Calculated properties

bare Ru(0001), surface Ru atom (bonded to 9 Ru, and to C of the adsorbate; 0.1 Å above the adsorbate-free surface's top heavy atom; one of 2 alike) beside intact adsorbed benzotriazole, coverage 0.99 per nm²
functional: r²SCAN on r²SCAN+rVV10 geometries
net Bader charge of the ruthenium atom in the ground state: 0.07 e
Bader charge on Ru in the core-hole state, including the charge of the hole: -0.23 e
initial-state Ru 3d5/2 CLS range over like atoms (max − min): 0.07 eV